aqueous In(OH)F(H2O)-NHIn(OH)2(H2O) + HCl reaction (In–N cleavage, InN cluster model), 1 M pre-complexed etchant, +3 explicit H2O, new metal-ligand bond forms first; r2SCAN-D4/SMD//B3LYP-D4 (remark: this method missed its lab check; the change with temperature is unreliable; the metal has fewer neighbors than in many solids, so may react far more easily than its film; the metal may hold too few waters; ωB97M-V's barriers on metals are below measured ones; forms with a further bridge, which can be much lower, were left out); log10 of the Eyring rate per bond in s⁻¹ (80 °C, 1 mol/L of preassociated etchant): 4.0
zinc-blende Si0.5Ge0.5, Ag_Si defect, an ordered alloy, charge +1, spin 1, about Cs symmetry, nucleus: Si with 4 Ge at 2.38 to 2.40 Å, 6.21 Å from the atom with the most spin, mean of 2 alike; r2SCAN on HSE06 geometries; net spin on the atom (in its Voronoi cell): 0.034 electrons
α-SiO2 (cristobalite) (101) functionalized with 4.9 NH2 groups per nm², etch step (*O)3SiF + HF(g) + H2O(g) → (*O)2SiF2 + *OH + H2O(g) (HF breaking the Si-O back bond, with H2O as the proton's relay), 1.63 nm² slab model; r2SCAN+rVV10 (remark: not checked against measurements; the surface is metastable, as it has a lower form); reaction energy (from the separated reactants to the separated products): 0.00 eV; reaction energy (from the separated reactants to the separated products, at the best site found): -0.51 eV; reaction energy (from the separated reactants to the adsorbed products, before desorption): -0.49 eV
interstitial S in the subsurface of Si-terminated NbSi2(10-12), S coverage of 1.0 atoms/nm², most favorable site 2.15 to 4.3 Å beneath the surface; rev-vdW-DF2 (remark: metastable, as a structure with a displaced host atom lies over 1 eV lower); vibrational frequency of S in the fixed host (lowest of three modes): 238 cm⁻¹; vibrational frequency of S in the fixed host (middle of three modes): 284 cm⁻¹; vibrational frequency of S in the fixed host (highest of three modes): 297 cm⁻¹
amorphous In-Ga-Zn oxide (In:Ga:Zn = 2:1:2), O atom (bonded to 1 In, 1 Ga and 2 Zn at 1.98 to 2.13 Å), defect-free, quenched sample 6; r2SCAN with semicore states (remark: such values missed their lab check; a learned potential made the glass); quadrupole coupling C_Q of ¹⁷O: -2.34 MHz
fluorinated m-HfO2(-111) at a coverage of 18.3 F atoms nm⁻², surface Hf atom (bonded to 5 F and 2 O, and to N of the adsorbate; 1.1 Å below the adsorbate-free surface's top heavy atom) beside intact adsorbed Zr(NMe2)4, surface coverage 0.76 nm⁻²; r2SCAN ΔSCF on r2SCAN+rVV10 geometries (remark: its lab check passed, but had no case like this; the surface is metastable, as it has a lower form; a bond of the surface opens; less sure for a transition metal in a compound); core-level Hf 4f7/2 binding-energy shift (relative to the substrate's own line): 1.30 eV; initial-state part of the Hf 4f7/2 shift (relative to the substrate's own line): 1.11 eV; final-state (screening) part of the Hf 4f7/2 shift (relative to the substrate's own line): 0.19 eV
amorphous InGaZnO4 (cooled at 3 K/ps), O atom (bonded to 2 Ga and 1 Zn; 2.69 Å from the defect) at an O vacancy holding one H (charge -1; as H on metal; the missing O was bonded to 1 In, 1 Ga and 1 Zn; nearest metals Ga at 1.6 Å, In at 1.9 Å, Zn at 1.9 Å, Ga at 3.2 Å and In at 3.5 Å); r²SCAN (remark: not checked against measurements; a learned potential made the glass; metals trap two of the electrons, and in HSE06 such forms are almost never as stable as charge +1; includes a lasting rearrangement of the glass; without the cell's charged background, about 0.2 eV higher per unit of positive charge; with the core hole its sign may differ); initial-state O 1s binding-energy shift (relative to its element's mean in the defect-free film): 0.65 eV; initial-state O 1s binding-energy shift (relative to the same atom without the defect): -0.14 eV
CH2CHNCCH2 on the Co/Si-terminated (110) surface of CoSi2; optB88-vdW//rev-vdW-DF2 (remark: the same calculation in rev-vdW-DF2 missed its lab check on binding energies; the surface itself rearranges); harmonic free energy of adsorption at 10 Pa (200 °C): -1.34 eV; harmonic free energy of adsorption at 10 Pa (300 °C): -1.01 eV; harmonic free energy of adsorption at 10 Pa (400 °C): -0.67 eV
H-terminated Si(111) (one H per surface Si atom), etch step H(g) → H (on the site's neighbour Si), with none of the surface's bonds parted (the first reaction of H• near the Ge-Si back bond of (*Si)GeH2(OH)), 1.15 nm² slab model; r2SCAN+rVV10 (remark: this method missed its lab check on barriers; another bond may react more easily; no saddle was found; semilocal DFT tends to lower or remove radicals' barriers; the barrier from the intact adsorbed state is unknown); activation barrier (from the start of the path): 0.00 eV
SiH2I2* → SiHI2* + H* step on IrSi(011) with Si termination, axes b < a < c, and 8.9 Cl per nm² preadsorbed, lateral cell area: 1.57 nm²; rev-vdW-DF2 (remark: this method missed its lab check on clean surfaces' barriers; only an estimate, as no saddle converged; it binds differently on the clean surface); energy of the transition state less that on the clean surface, both relative to the gas: 1.22 eV
reaction in water in which H2O2, acting with HCl, oxidizes the Ge–Si bond of GeH2(OH)-SiH3 (a molecular model of SiGe), stepwise oxidation by 1 molar preassociated etchant with 3 added explicit waters; LC-ωPBE-D3(BJ)/SMD//B3LYP-D4 (remark: this method missed its lab check; no saddle was found, so a constrained structure stands in for it); Gibbs energy of the second transition state relative to the separated reactants (Ge-Si breaks, 25 °C): 90.8 kJ/mol
Si-rich a-SiN:H with 13 at.% H (Si52N56H16 model), one HF molecule, deepest energy well in a single cell, centered 2.06 Å from the closest atom of the undisturbed matrix, with a closest contact of 1.54 Å between H and N; PBE0-D3(BJ) on r2SCAN+rVV10 geometries (remark: not checked against measurements; the glass is a bond-switching model; for the intact gas, which may also react with the glass); solution energy (from the free gas, negative if bound): -0.28 eV